Calculated properties

Al3 As1 Sb2 (space group Cm) by r²SCAN => ΔH$_f$ -0.36 eV per atom
Al1 Cu1 Pt1 (space group Imm2) by HSE06 => computed band gap 0.00 eV
Co1 La1 Rh1 (space group Imma) by PBEsol+DMFT (remark: not the ground state) => computed band gap 0.00 eV
Ag2 Ca1 Ge2 (space group I4/mmm), ε = +2% along [110], all other strain components zero by r²SCAN => mean NN distance 2.684 Å, shortest Ge nearest-neighbour distance 2.406 Å, longest center-to-vertex distance in the Ge coordination polyhedron 2.664 Å
Cu1 La1 Sb1 (space group P$\bar{6}$m2) by HSE06 => computed band gap 0.00 eV
Ba1 Ga1 Pd1 Zn2 (space group Imm2), external pressure of 2 GPa by r²SCAN => a-axis lattice constant 4.491 Å, cell length b 4.494 Å, lattice parameter c 10.39 Å, ρ$_{calc}$ 7.038 g cm⁻³, mean NN distance 2.721 Å, mean bond length between the Pd site and its 4 nearest neighbours 2.553 Å
Ag1 Pb1 Rh1 S4 (space group Imma) by PBE0-1/3 => computed minimum direct energy gap 1.914 eV
Al2 B1 In1 N4 (space group P$\bar{4}$2m), +3% equibiaxial strain in (001) by HSE06 => computed minimum direct energy gap 2.966 eV
PtSn (space group P213) by HSE06 => computed band gap 0.00 eV; vs experimental value: PtSn (B8_1, P63/mmc): band gap = 0 eV (a metal, no gap)
Cd1 Hg3 Se3 Te1 (space group Cm) by r²SCAN => softest optical mode frequency at q = 0 (negative if unstable) 17.30 cm⁻¹
C1 N1 Nb1 Ti1 (space group P4/mmm) by GGA-PBEsol => Debye temperature from elastic constants 826.3 K
Pd3 W1 (space group I4/mmm), keeping the NbPd$_3$ lattice by r²SCAN (remark: without LO-TO splitting) => top zone-centre optical mode 209 cm⁻¹